Calculated properties

## Mo(CH2CCH2)Cp(CO)2 adsorbed on Mo(321)
rev-vdW-DF2 results
shortest molybdenum-molybdenum bond from adsorbate to surface: 2.83 Å
smallest bond length between C of the adsorbate and Mo of the surface: 2.14 Å
smallest bond length between H of the adsorbate and Mo of the surface: 2.04 Å
smallest bond length between O of the adsorbate and Mo of the surface: 2.15 Å
longest Mo–C bond in the adsorbed species: 2.38 Å
max. C-C bond length (adsorbate): 1.50 Å

## Mo(HN(CH3)2)(N(CH3)2)2N adsorbed on Mo/N-terminated β-Mo2N(001)
rev-vdW-DF2 results
shortest molybdenum-molybdenum bond from adsorbate to surface: 2.85 Å
smallest bond length between N of the adsorbate and Mo of the surface: 2.05 Å
longest Mo–N bond in the adsorbed species: 2.33 Å
longest C–N bond in the adsorbed species: 1.48 Å

## MoF5 adsorbed on Si-terminated tetragonal MoSi2(112) precovered with 7.3 H per nm², 1.24 nm² cell
rev-vdW-DF2 results
remark: the surface itself rearranges; the layer rearranges into a higher form than its reference, and a lower one may exist
shortest molybdenum-molybdenum bond from adsorbate to surface: 2.85 Å
smallest bond length between Mo of the adsorbate and Si of the surface: 2.87 Å
smallest bond length between F of the adsorbate and Si of the surface: 1.72 Å
longest Mo–F bond in the adsorbed species: 2.29 Å